Simulation summary

O at a vacancy of Al near Al on Zr's site in AlZr (Cmcm, no. 63) was studied in RPBE (remark: not checked against measurements; may not be converged with the cell's size; may depend on the cell's size), where its formation energy relative to that of interstitial O next to a vacancy of Zr equals -0.63 eV.